First-principles data

formula & symmetry & system & theory & result & observed \\
\hline
Ti2AgPdGa2 & P-6m2 & at 12 GPa & DFT-r2SCAN & lattice constant a 4.329 Å; c-axis lattice parameter 5.375 Å; mass density 8.557 g/cm3; average nearest-neighbor distance 2.541 Å & - \\
rhombohedral Ga1 In3 Se2 Te2 & No. 160 & - & r²SCAN+D3(BJ) & lattice constant a 4.109 Å; c-axis lattice parameter 51.34 Å; mass density 5.491 g/cm3; average nearest-neighbor distance 2.695 Å; shortest center-to-vertex distance in the Se coordination polyhedron 2.574 Å; longest Se bond length in the first coordination shell 2.662 Å & - \\
K2LiScI2Br4 & I4/m & +0.75% biaxial strain in the (110) plane & DFT-r2SCAN & lattice constant a 7.357 Å; c-axis lattice parameter 11.99 Å; mass density 3.600 g/cm3; average nearest-neighbor distance 2.889 Å; shortest center-to-vertex distance in the Li coordination polyhedron 2.708 Å; longest Li bond length in the first coordination shell 3.061 Å & - \\
trigonal Cd1 Hg3 S6 Zn2 & No. 156 & - & DFT-r2SCAN & lattice constant a 4.037 Å; c-axis lattice parameter 20.10 Å; mass density 6.071 g/cm3; average nearest-neighbor distance 2.440 Å & - \\
monoclinic Ag2 Pd1 Y3 & No. 12 & - & DFT-r2SCAN & lattice constant a 8.771 Å; unit-cell parameter b 5.056 Å; c-axis lattice parameter 6.216 Å; mass density 7.096 g/cm3; average nearest-neighbor distance 3.074 Å; mean interatomic distance between palladium and its 8 nearest neighbouring atoms 3.084 Å & - \\
triclinic Al1 Na1 Se3 Sn1 Te1 & No. 1 & at 2 GPa & DFT-r2SCAN & lattice constant a 6.435 Å; unit-cell parameter b 6.476 Å; c-axis lattice parameter 6.715 Å; mass density 4.372 g/cm3; average nearest-neighbor distance 2.499 Å; shortest center-to-vertex distance in the Sn coordination polyhedron 2.529 Å & - \\
arsenopyrite-type FeAsTe & - & under uniaxial strain of -3% in the [010] direction & DFT-HSE06 & lattice constant a 6.179 Å; unit-cell parameter b 5.926 Å; c-axis lattice parameter 6.210 Å; mass density 8.301 g/cm3; average nearest-neighbor distance 2.370 Å; shortest center-to-vertex distance in the Te coordination polyhedron 2.508 Å & unstrained FeAsTe (arsenopyrite type, P21/c): density = 7.98 g/cm³ (298 K, X-ray density) \\
hexagonal H1 I1 O1 Sr1 & No. 186 & (0001) plane strained biaxially by -3% & DFT-r2SCAN & lattice constant a 4.149 Å; c-axis lattice parameter 11.70 Å; mass density 4.409 g/cm3; average nearest-neighbor distance 1.866 Å; shortest center-to-vertex distance in the I coordination polyhedron 3.045 Å; longest I bond length in the first coordination shell 3.840 Å & - \\